Simulation summary

According to PBEsol+DMFT at 600 K, V2SiO4 (Fddd, orthorhombic) has a fractional character of one magnetic ion type at the poorer band-gap edge from DMFT of 87 %.